Compound  Symmetry  Theory  Interband ε2 at 0.5 eV  Interband ε2 at 0.75 eV  Interband ε2 at 1 eV  Interband ε2 at 1.25 eV  Interband ε2 at 1.5 eV  Interband ε2 at 2 eV
ErS  Fm-3m  r²SCAN  5.4  2.3  1.5  1.5  1.3  1.2